vdW-DF3-opt2 predicts that Kr (P63/mmc) has a stiffness matrix element C13 of 1.85 GPa, a stiffness matrix element C33 of 8.80 GPa, a stiffness matrix element C44 of 2.01 GPa and a ν (Hill average) of 0.264. DFT (PBEsol) gives rhombohedral Mn2Co3GaS8 (R-3m) (remark: not the ground state) a stiffness matrix element C13 of 54.31 GPa, a stiffness matrix element C33 of 141.1 GPa, a stiffness matrix element C44 of 37.06 GPa, a largest local magnetic moment (spin contribution) of 3.563 μ_B, a ν (Hill average) of 0.293 and a speed of sound (longitudinal, polycrystalline) of 5.435 km/s. DFT (r2SCAN) predicts that rhombohedral HgZn6Se7 (R3m) has a stiffness matrix element C13 of 38.43 GPa, a stiffness matrix element C33 of 116.9 GPa, a stiffness matrix element C44 of 22.99 GPa, a ν (Hill average) of 0.314, a speed of sound (longitudinal, polycrystalline) of 4.118 km/s and a transverse sound velocity v_t of the polycrystalline aggregate of 2.144 km/s. BEEF-vdW gives rhombohedral Rb2K2CdP2 (R-3m) a stiffness matrix element C13 of 6.03 GPa, a stiffness matrix element C33 of 35.94 GPa, a stiffness matrix element C44 of 5.45 GPa, a ν (Hill average) of 0.283, a speed of sound (longitudinal, polycrystalline) of 3.117 km/s and a transverse sound velocity v_t of the polycrystalline aggregate of 1.714 km/s. r2SCAN+rVV10 predicts that Co4InNi (P-6m2) has a stiffness matrix element C13 of 103.1 GPa, a stiffness matrix element C33 of 293.7 GPa, a stiffness matrix element C44 of 84.09 GPa, a largest local magnetic moment (spin contribution) of 2.058 μ_B, an atomic orbital magnetic moment (most magnetic element) of 0.081 μ_B and a ν (Hill average) of 0.290. DFT (PBEsol) predicts that hexagonal MnCo7 (P-6m2) (remark: doubtful) has a stiffness matrix element C13 of 115.0 GPa, a stiffness matrix element C33 of 451.2 GPa, a stiffness matrix element C44 of 115.5 GPa, a largest local magnetic moment (spin contribution) of 2.355 μ_B, a ν (Hill average) of 0.262 and a speed of sound (longitudinal, polycrystalline) of 6.513 km/s. hybrid DFT (HSE06) gives hexagonal K2In (P6/mmm) a stiffness matrix element C13 of 2.32 GPa, a stiffness matrix element C33 of 13.66 GPa, a stiffness matrix element C44 of 2.16 GPa, a ν (Hill average) of 0.306, a speed of sound (longitudinal, polycrystalline) of 2.298 km/s and a transverse sound velocity v_t of the polycrystalline aggregate of 1.215 km/s. WC gives MgCdTe2 (P-4m2) a stiffness matrix element C13 of 35.11 GPa, a stiffness matrix element C33 of 48.94 GPa, a stiffness matrix element C44 of 16.54 GPa, a ν (Hill average) of 0.364, a speed of sound (longitudinal, polycrystalline) of 3.432 km/s and a transverse sound velocity v_t of the polycrystalline aggregate of 1.589 km/s.